| Formula | Symmetry | System | Functional | Remark | Result | expt. |
|---|---|---|---|---|---|---|
| Zr2TiVC4 | Pmmm | +3% uniaxial strain along [100] | SevenNet-l3i5 (machine-learned potential) | - | E_strained − E_unstrained 11.84 meV atom⁻¹; uniaxial stress σ (positive in tension) 10.87 GPa | - |
| CdZnSeTe | P3m1 | +1.6% uniaxial strain along [11-20], other dimensions held | Stillinger-Weber (force field) | without LO-TO splitting | highest optical phonon frequency at Γ 294 cm-1 | - |
| tetragonal Mn2Sb | - | uniaxially strained by -1.5% along [001] | PBE | - | net spin moment 0.00 μB per atom | unstrained Mn2Sb (P4/nmm): saturation moment per atom = 0.624 μB |
| CrTiC2 | R-3m, no. 166 | +1.6% isotropic strain within the (11-20) plane | SevenNet-l3i5 (machine-learned potential) | - | volume per atom 9.4 Å³/atom | - |
| Ti3Hf4C3N4 | I4mm, no. 107 | - | PBE | - | volume per atom 11.3 Å³/atom | - |
| BiNbBaNaO6 | F-43m, no. 216 | P = 8 GPa | PBE | - | calculated E_gap 0.00 eV | - |
| Al3YLa2O9 | P-3m1, no. 164 | - | PBE | - | volume per atom 10.8 Å³/atom | - |
| In3NSb2 | P3m1 | - | PBE | - | volume per atom 29.7 Å³/atom | - |
| ordered Sc0.5Al0.5N | R-3m, no. 166 | +3% [11-20] uniaxial strain, lateral dimensions fixed | AM05 | - | reciprocal of the direction-averaged inverse hole effective mass 0.475 m₀; E_strained − E_unstrained 12.19 meV atom⁻¹; uniaxial stress σ (positive in tension) 13.04 GPa | - |
| BiPbLi | F-43m, no. 216 | - | r²SCAN | without LO-TO splitting | highest optical phonon frequency at Γ 165 cm-1 | - |
| SiPH6F | - | free-standing 2D crystal | TPSS | doubtful | electron affinity (EA) 2.21 eV | - |
| HfKPBr2 | P-6m2, no. 187 | - | HSEsol | - | calculated minimum vertical band gap 1.687 eV | - |